Computed values

r2SCAN+rVV10 gives Sr4BiSbO (Cmcm) a mean Bader charge (Sr) of 1.41 e, a mean Bader charge (Bi) of -2.02 e, a mean Bader charge (Sb) of -2.07 e and a mean Bader charge (O) of -1.55 e.
r²SCAN gives Rb2UB2O7 (C2/c) a mean Bader charge (Rb) of 0.89 e, a mean Bader charge (U) of 3.07 e, a mean Bader charge (B) of 2.41 e and a mean Bader charge (O) of -1.38 e.